We ran HSE06+BSE on Be6S5O (P31m) and found that its index of refraction at 589 nm (excitons included) is 2.434.